Calculated properties

| formula | system | theory | remark | Si 2p core-level shift relative to the mean binding energy inside defect-free 4H-SiC [eV] | silicon 2p chemical shift excluding final-state screening, referred to the average photoemission line inside the defect-free SiC (4H polytype) [eV] | final-state contribution to the Si 2p core-level shift relative to the mean line inside defect-free 4H-SiC [eV] |
|---|---|---|---|---|---|---|
| SiO2 on 4H-SiC(11-20) | added Si atom (bonded to 4 Si at 2.15 to 2.17 Å; 3.7 Å into the 4H-SiC from the interface) at Si on C's site (charge 0; 3.7 Å into the 4H-SiC from the interface) in a stack | PBEsol ΔSCF on HSE06 geometries | atoms' shifts narrowly missed their lab check; one small model of the interface; the frozen core made Si's shifts 12% too large in test molecules | -2.75 | -2.43 | -0.32 |